compound	symmetry	method	onset of direct absorption at 1 per μm [eV]	calculated onset above band gap [eV]	onset of direct absorption at 10 per μm [eV]	direct absorption at 589 nm [per μm]	efficiency of an ideal solar cell 0.5 μm thick by direct absorption [%]
orthorhombic Ba2 Ge1 S4	Ama2, no. 40	r2SCAN+rVV10 shifted to the HSE06 gap	4.15	0.45	4.28	0.00	0.0
orthorhombic F5 Hf1 K1	Immm, no. 71	r2SCAN shifted to the HSE06 gap	9.42	0.39	9.60	0.00	0.0
Rb4SnSiSe6	P1	r2SCAN+rVV10 shifted to the HSE06 gap	2.96	0.17	3.72	0.00	5.0
orthorhombic manganese tetrafluoride	Pnma, no. 62	r2SCAN+U+rVV10 shifted to the HSE06 gap	3.87	0.34	5.40	0.00	0.6